Computed values

PBE+D3(BJ) predicts that a two-dimensional crystal of ordered InSe0.5S0.5 (P3m1) (4-layer stack) (remark: doubtful) has an E_vac − E_VBM of 5.92 eV.
HSE06@PBE gives the (110) facet of AlTaO4 (aluminum tantalum oxide) (C2/m) (thickness t = 10.9 Å) an E_vac − E_VBM of 8.24 eV.